Simulation summary

- low-cristobalite SiO₂(101) (single-silanol coverage: 4.9 nm⁻²), band of the bend of OH bonded to Hf and Si (mixed with the bend of OH bonded to Si; one mode per cell) at the reacting site after the step Hf-O-H* + AlMe3 → Hf-O-AlMe2* + CH4 (earlier: HfCl4 binds at O-H and loses Cl as HCl, then H2O replaces the grafted group's Cl with OH, releasing HCl (three times)), supercell cross-section 1.6 nm²: DFT-PBEsol (remark: not checked against measurements; the product may have lower forms) infrared intensity (per cell, field normal to the surface) 110 km/mol